Simulation summary

compound; space group; case; method; result
AlAu6Ca12; Im-3; 197Au Mössbauer spectrum; r²SCAN; "quadrupolar splitting for Au 2.15 mm/s; EFG tensor eigenvalue Vzz for Au 19.6 ×10²¹ V/m²; EFG asymmetry parameter η at the Au site 0.46"
FrIrO3; P63/mmc; 193Ir Mössbauer spectrum; r²SCAN; "quadrupolar splitting for Ir 0.64 mm/s; EFG tensor eigenvalue Vzz for Ir 4.15 ×10²¹ V/m²; EFG asymmetry parameter η at the Ir site 0.00"
AuRbCsSb; P21/m; 197Au Mössbauer spectrum; r2SCAN+rVV10; "quadrupolar splitting for Au -5.52 mm/s; EFG tensor eigenvalue Vzz for Au -51.9 ×10²¹ V/m²; EFG asymmetry parameter η at the Au site 0.13"
AuAg14Mg; Amm2; 197Au Mössbauer spectrum; r²SCAN; "quadrupolar splitting for Au 0.78 mm/s; EFG tensor eigenvalue Vzz for Au 7.35 ×10²¹ V/m²; EFG asymmetry parameter η at the Au site 0.05"
AuCsP; Cmce; 197Au Mössbauer spectrum; r2SCAN+rVV10; "quadrupolar splitting for Au -7.62 mm/s; EFG tensor eigenvalue Vzz for Au -71.1 ×10²¹ V/m²; EFG asymmetry parameter η at the Au site 0.26"
InIrTiMg; P4mm; 193Ir Mössbauer spectrum; r²SCAN; "quadrupolar splitting for Ir 0.44 mm/s; EFG tensor eigenvalue Vzz for Ir 2.88 ×10²¹ V/m²; EFG asymmetry parameter η at the Ir site 0.00"
Au2AgBa6; Pnnm; 197Au Mössbauer spectrum; r²SCAN; "quadrupolar splitting for Au -0.23 mm/s; EFG tensor eigenvalue Vzz for Au -2.10 ×10²¹ V/m²; EFG asymmetry parameter η at the Au site 0.56"
AlIrNiZr; F-43m; 193Ir Mössbauer spectrum; r²SCAN; "quadrupolar splitting for Ir 0.16 mm/s; EFG tensor eigenvalue Vzz for Ir 1.02 ×10²¹ V/m²; EFG asymmetry parameter η at the Ir site 0.00"
In2PdIrSr; P4/nmm; 193Ir Mössbauer spectrum; r²SCAN; "quadrupolar splitting for Ir -1.28 mm/s; EFG tensor eigenvalue Vzz for Ir -8.33 ×10²¹ V/m²; EFG asymmetry parameter η at the Ir site 0.00"
IrNpSrO6; P-31c; 193Ir Mössbauer spectrum; r²SCAN; "quadrupolar splitting for Ir -4.14 mm/s; EFG tensor eigenvalue Vzz for Ir -26.8 ×10²¹ V/m²; EFG asymmetry parameter η at the Ir site 0.16"
Zr2Ta3Ir; P63/mmc; 193Ir Mössbauer spectrum; r²SCAN; "quadrupolar splitting for Ir -1.13 mm/s; EFG tensor eigenvalue Vzz for Ir -7.36 ×10²¹ V/m²; EFG asymmetry parameter η at the Ir site 0.00"
AuNi2Y2; Cmmm; 197Au Mössbauer spectrum; r²SCAN; "quadrupolar splitting for Au -3.26 mm/s; EFG tensor eigenvalue Vzz for Au -30.6 ×10²¹ V/m²; EFG asymmetry parameter η at the Au site 0.19"
IrNi2ScB; P4/mmm; 193Ir Mössbauer spectrum; r²SCAN; "quadrupolar splitting for Ir -3.74 mm/s; EFG tensor eigenvalue Vzz for Ir -24.3 ×10²¹ V/m²; EFG asymmetry parameter η at the Ir site 0.00"
Ga4Zn3AuY2; P-4m2; 197Au Mössbauer spectrum; r²SCAN; "quadrupolar splitting for Au -1.08 mm/s; EFG tensor eigenvalue Vzz for Au -10.2 ×10²¹ V/m²; EFG asymmetry parameter η at the Au site 0.00"
Ga2AuBa6N; P21/c; 197Au Mössbauer spectrum; r²SCAN; "quadrupolar splitting for Au 0.51 mm/s; EFG tensor eigenvalue Vzz for Au 4.63 ×10²¹ V/m²; EFG asymmetry parameter η at the Au site 0.53"
La5IrGe2; Pnma; 193Ir Mössbauer spectrum; r²SCAN; "quadrupolar splitting for Ir 6.05 mm/s; EFG tensor eigenvalue Vzz for Ir 36.0 ×10²¹ V/m²; EFG asymmetry parameter η at the Ir site 0.75"